| crystal | symmetry | method | remark | refractive index | Δn | experimental value |
|---|---|---|---|---|---|---|
| KF | Fm3̄m | HSEsol | of the electrons alone, at long wavelengths | 1.38 | 0.000 | refractive index = 1.363 (cubic, at 589 nm, 298 K) |